Computed values

Ca1 Sb1 Sn1 (space group P4/nmm) by r2SCAN+rVV10 -> formation energy -0.7 eV per atom
Ga1 Pd14 Te1 (space group Amm2) by DFT (r2SCAN) -> formation energy -0.1 eV per atom
Ge2 Ir3 Si1 Ti3 (space group P-62m) by DFT (r2SCAN) -> formation energy -0.9 eV per atom
Al3 La2 Pt4 Sc1 (space group P-4m2) by DFT (r2SCAN) -> formation energy -1.2 eV per atom